DFT results

Ni₃Pd₂PtFe₄ (space group P4mm) by DFT (PBEsol) -> a-axis lattice constant 2.602 angstrom, lattice parameter c 18.02 angstrom, density 10.99 g cm⁻³, average nearest-neighbour interatomic distance 2.516 angstrom
AgCd2InSe4 (space group Cm) by SOGGA -> theoretical band gap 0.00 eV
CaRb₂F₂I₂ (space group I4/mmm) by DFT (r2SCAN) -> effective mass of electrons 0.36 m_e
PtCe (space group R-3m) by rSCAN -> average DOS within approximately ±0.2 eV of the Fermi level 1.390 states/eV per atom, Fermi velocity averaged over the Fermi surface 3.865 10⁵ m/s
HgCd₅S₃Te₃ (space group Cm) by AM05+U (remark: doubtful: the gap is so narrow that the bands may be inverted) -> effective mass of electrons 0.05 m_e
SnIn2GeP4 (space group Fmm2), +3% biaxial strain in the (001) plane by PET-OMAD-S (machine-learned potential) -> atomic volume 23.6 Å^3/atom
FeV₄Te₄ (space group I4/m) by PET-OMat-S (machine-learned potential) -> single-crystal elastic constant C11 64.23 GPa, single-crystal elastic constant C12 67.12 GPa, single-crystal elastic constant C13 30.73 GPa, single-crystal elastic constant C33 128.8 GPa, single-crystal elastic constant C44 45.61 GPa
NiCoRuV (space group Pmmm) by DFT (PBEsol) -> orbital part of the moment on the most strongly magnetic element 0.030 μ_B
Ni₇Ti (space group P-6m2), lattice fixed to that of VNi₇ by SevenNet-l3i5 (machine-learned potential) -> modulus of rigidity (Hill average) 71.86 GPa, E_VRH 194.9 GPa, single-crystal elastic constant C11 322.7 GPa, single-crystal elastic constant C12 194.4 GPa, single-crystal elastic constant C13 153.9 GPa, single-crystal elastic constant C33 378.4 GPa
Al₄CoNb₂ (space group Cm), treated as non-magnetic by HSEsol -> theoretical band gap 0.00 eV
CdCaBaSb₂ (space group Cmc2₁) by hybrid DFT (HSE06) -> atomic volume 33.4 Å^3/atom
PbMgSe2 (space group P4/mmm), P-1 order with 67% unlike pairs by hybrid DFT (HSE06) (remark: doubtful: it includes the strain energy of another functional's geometry) -> energy relative to the ordered C2/m structure 90.77 meV atom⁻¹